{"compound": "tetragonal Lu₂TeO₆", "space_group": "#136", "method": "perturbation theory (r²SCAN)", "ion-clamped dielectric constant passed to AMSET": 3.8}
{"compound": "half-Heusler HfNiSn", "measured": "density = 10.5 g/cm³ (AgAsMg type, powder, X-ray density)", "method": "r2SCAN", "ρ [g/cm³]": 10.54, "energy relative to the most stable decomposition products [meV atom⁻¹]": -199, "cohesive energy (E_coh) [eV/atom]": 5.44}
{"compound": "monoclinic K₃ThF₇", "space_group": "#8", "method": "HSE06", "calculated smallest direct band-gap energy E_g,dir [eV]": 8.22}
{"compound": "TlAc3O6", "space_group": "Cmc21", "method": "r2SCAN", "atomic volume [Å³/atom]": 18.4}
{"compound": "orthorhombic Ba₂ZnSe₃(102) surface", "space_group": "#62", "method": "r²SCAN+rVV10", "surface energy σ [J m⁻²]": 0.67}
{"compound": "orthorhombic Na₂AuSb", "space_group": "#63", "system": "temperature: 600, bands: hse06, carriers: holes, doping: 19", "method": "AMSET without the carriers' screening of phonons (r²SCAN's bands fitted to HSE06's, with spin-orbit coupling)", "relative contribution of polar optical phonons to hole scattering in the pure crystal at 600 K [%]": 95, "Fröhlich scattering rate for holes in the pristine material at 600 K [per ps]": 124.7, "electrical conductivity σ computed with AMSET for 10¹⁹ cm⁻³ hole doping at 600 K [S/cm]": 39, "thermoelectric power from AMSET for 10¹⁹ holes/cm³ at 600 K [uV/K]": 356}
{"compound": "In2Sn3S7", "space_group": "P21/m", "method": "r²SCAN+rVV10", "atomic volume [Å³/atom]": 22.6}
{"compound": "CuAlTe2", "space_group": "I-42d", "system": "temperature: 300, mass of: Al, mass: 69.7", "method": "Boltzmann equation in r²SCAN, with Al's mass set to 69.7", "Tr(κ_ph)/3 at T = 300 K from the phonon Boltzmann equation at the r2SCAN level, with one atomic species assigned a different mass [W/mK]": 11.00, "r2SCAN Boltzmann-transport lattice thermal conductivity κ_l along the best-conducting direction at 300 K after mass substitution on one element [W/mK]": 11.10, "lattice thermal conductivity along the least conductive direction at 300 K (BTE, r2SCAN, one element's atomic mass modified) [W/mK]": 10.95, "ratio of maximum to minimum directional lattice thermal conductivity at 300 K from the Boltzmann transport equation with r2SCAN and an altered atomic mass for one element": 1.01, "r2SCAN BTE isotope-pure κ_ph at T = 300 K, averaged over directions, with one element assigned a different mass [W/mK]": 11.18, "mean phonon Γ/ω at 300 K (r2SCAN BTE, atomic mass of one species altered) [%]": 1.03}
{"compound": "orthorhombic KAlH₂", "space_group": "#63", "method": "r2SCAN", "ρ [g/cm³]": 1.46, "energy relative to the most stable decomposition products [meV atom⁻¹]": 10, "cohesive energy (E_coh) [eV/atom]": 2.53}
{"compound": "Zr8C4O3", "space_group": "R-3m", "method": "r2SCAN", "ρ_ph(300 K) along the best-conducting direction (r2SCAN) [micro-ohm cm]": 34.69, "maximum-to-minimum directional resistivity ratio from the r²SCAN functional": 2.21, "phonon-limited resistivity at 77 K from the Ziman formula (r2SCAN) [micro-ohm cm]": 3.55, "temperature coefficient of the phonon-limited resistivity at 300 K [% per K]": 0.429, "Drude momentum relaxation time at T = 300 K calculated with r²SCAN [fs]": 10.9, "r2SCAN plasma frequency [eV]": 3.25}
{"compound": "monoclinic Ta₂V₂C₃", "space_group": "#12", "method": "r2SCAN", "resistivity ρ at 300 K [micro-ohm cm]": 25.8}
{"compound": "tetragonal Ta₇Mo₅", "space_group": "#123", "method": "r2SCAN", "ρ_ph(300 K) along the best-conducting direction (r2SCAN) [micro-ohm cm]": 9.50, "maximum-to-minimum directional resistivity ratio from the r²SCAN functional": 1.69, "phonon-limited resistivity at 77 K from the Ziman formula (r2SCAN) [micro-ohm cm]": 1.63, "temperature coefficient of the phonon-limited resistivity at 300 K in r2SCAN [% per K]": 0.364, "Drude momentum relaxation time at T = 300 K calculated with r²SCAN [fs]": 9.5, "r2SCAN plasma frequency [eV]": 6.84}
{"compound": "trigonal GaSiO₃", "space_group": "#162", "system": "temperature: 300, mass of: Ga, mass: 27.0", "method": "Boltzmann equation in the hybrid HSE06, with Ga's mass set to 27", "direction-averaged lattice thermal conductivity κ_lat at 300 K from the HSE06 phonon BTE with one element's atomic mass altered [W/mK]": 66.23, "largest eigenvalue of the κ_l tensor at 300 K (Peierls–Boltzmann equation, HSE06, mass of one species rescaled) [W/mK]": 81.57, "lowest directional κ_L at 300 K from the HSE06 phonon Boltzmann transport equation with one element's mass modified [W/mK]": 35.56, "κ_L,max/κ_L,min at 300 K (HSE06 phonon BTE, mass of one element altered)": 2.29, "directionally averaged lattice thermal conductivity of the isotopically pure crystal at 300 K from the Boltzmann transport equation using HSE06, with an altered atomic mass for one element [W/mK]": 66.82, "mean frequency-normalised phonon broadening at 300 K from HSE06 Boltzmann transport with one element's atomic mass artificially changed [%]": 0.59}
{"compound": "CdSiP₂ chalcopyrite", "system": "temperature: 300, mass of: P, mass: 74.9", "method": "Boltzmann equation in r²SCAN+rVV10, with P's mass set to 74.9", "Tr(κ_ph)/3 at T = 300 K from the phonon Boltzmann equation at the r2SCAN level, with one atomic species assigned a different mass [W/mK]": 11.88, "r2SCAN Boltzmann-transport lattice thermal conductivity κ_l along the best-conducting direction at 300 K after mass substitution on one element [W/mK]": 12.29, "lattice thermal conductivity along the least conductive direction at 300 K (BTE, r2SCAN, one element's atomic mass modified) [W/mK]": 11.06, "ratio of maximum to minimum directional lattice thermal conductivity at 300 K from the Boltzmann transport equation with r2SCAN and an altered atomic mass for one element": 1.11, "r2SCAN BTE isotope-pure κ_ph at T = 300 K, averaged over directions, with one element assigned a different mass [W/mK]": 12.07, "mean phonon Γ/ω at 300 K (r2SCAN BTE, atomic mass of one species altered) [%]": 0.77}
{"compound": "tetragonal Zr₂Zn(100) surface", "space_group": "#139", "method": "r²SCAN+rVV10", "surface energy σ [J m⁻²]": 2.07}
{"compound": "trigonal CaAg₆Ge₂", "space_group": "#164", "method": "r²SCAN+rVV10", "ρ [g/cm³]": 8.17, "energy relative to the most stable decomposition products [meV atom⁻¹]": 86, "cohesive energy (E_coh) [eV/atom]": 3.37, "density of states at the Fermi energy [per eV per atom]": 0.26}
{"compound": "orthorhombic CdBeS₂", "space_group": "#33", "system": "temperature: 300, carriers: holes, doping: 19", "method": "AMSET in r²SCAN with spin-orbit coupling", "hole mobility at 300 K (AMSET) [cm²/(V s)]": 18, "thermoelectric power from AMSET for 10¹⁹ holes/cm³ at 300 K [uV/K]": 327, "maximum p-type power factor at 300 K from AMSET [μW/(cm K²)]": 14.3}
{"compound": "monoclinic Al₂Te₄O₁₁", "space_group": "#14", "method": "r²SCANh", "remark": "without LO-TO splitting", "highest optical phonon frequency at Γ [cm⁻¹]": 866}
{"compound": "orthorhombic Tb₂Co₃Ge₅(010) surface", "space_group": "#72", "method": "PBEsol", "workfunction [eV]": 4.00}
{"compound": "monoclinic Li₃ErI₆", "space_group": "#5", "method": "r²SCAN+rVV10", "atomic volume [Å³/atom]": 32.5}
{"compound": "Mg5Al2Te8", "space_group": "I-4m2", "system": "(112) surface", "method": "r2SCAN", "surface energy σ [J m⁻²]": 0.33}
{"compound": "monoclinic Fe₃Pd₄", "space_group": "#12", "method": "r²SCAN, from the optical spectrum", "ħω_p (Drude) [eV]": 5.30}
{"compound": "CaMn2F10", "space_group": "C2", "method": "HSE06", "calculated electronic band gap [eV]": 4.05}
{"compound": "CuInSnS4", "space_group": "Imma", "method": "DD-r²SCANH with spin-orbit coupling", "DD-r2SCANH minimum direct gap minus fundamental gap [eV]": 0.16}